a shorted capacitor of polar (Pca21) Hf0.5Zr0.5O2 (001) between W(110) electrodes, 8 cation planes thick, ordered alloy, bcc W strained to fit the film, abrupt single-domain model, polarization counted from cubic fluorite, with 1/6 O removed for each outermost cation at its top interface, polarized away from the top interface, at the interface that the polarization points toward; r²SCAN+rVV10 (remark: not checked against measurements); number of contacts per unit area between film O and electrode W atoms: 8.8 per nm²; min. contact length (film O to electrode W): 2.02 angstrom; average contact length d_avg from oxygen in the film to tungsten in the electrode: 2.09 angstrom; number of contacts per unit area between film Zr and electrode W atoms: 15.1 per nm²; min. contact length (film Zr to electrode W): 2.81 angstrom; average contact length d_avg from zirconium in the film to tungsten in the electrode: 3.25 angstrom
orthorhombic (Pca2_1) Hf0.5Zr0.5O2(001) ferroelectric capacitor with W-terminated WN(0001) electrodes at zero bias, 8 cation planes thick, ordered alloy, NiAs-type WN strained to fit the film, abrupt single-domain model, polarization counted from cubic fluorite, at the interface that the polarization points away from; r²SCAN+rVV10 (remark: not checked against measurements; the electrode is strained by up to 7.2%); number of contacts per unit area between film O and electrode W atoms: 15.1 per nm²; min. contact length (film O to electrode W): 2.11 angstrom; average contact length d_avg from oxygen in the film to tungsten in the electrode: 2.14 angstrom; number of contacts per unit area between film Zr and electrode W atoms: 15.1 per nm²; min. contact length (film Zr to electrode W): 3.16 angstrom; average contact length d_avg from zirconium in the film to tungsten in the electrode: 3.49 angstrom